Computed values

formula; symmetry; method; logarithmic volume derivative of the magnetic moment; inverse volume compressibility [GPa]
MoMn4Al; F-43m; r²SCAN; 2.33; 91.7
Zr2Mn4P3; P-62m; r²SCAN; 1.72; 150
NbVFe2Sb2 (niobium vanadium iron antimonide); #6; r²SCAN; 12.2; 123
Sc2Mg3; P4/mmm; r²SCAN; 0.79; 48.7